DFT results

sphalerite-type cadmium(II) telluride, Na_Cd–V_Te center, charge -1, atom: Cd with 1 Cd at 2.87 Å, 3 Te at 2.95 to 3.15 Å and 1 Na at 3.53 Å, 2.1 Å from the defect; PBEsol ΔSCF on r²SCAN geometries (remark: such values missed their lab check, which had only other elements); Cd 3d binding energy shift with respect to the pristine bulk: -0.36 eV